Simulation summary

r2SCAN+rVV10 predicts that one H2S molecule on free-standing monolayer h-BN with a triangular 16-atom hole (ten B and six N) whose 12 rim atoms are replaced by O (upper-side physisorption minimum, relaxed defect with inequivalent faces (one labelled upper)) has a max. S–H bond length in the guest molecule of 1.344 angstrom, a largest atomic shift in the 2D host lattice of 0.07 angstrom and a net spin magnetisation of 0.00 μB.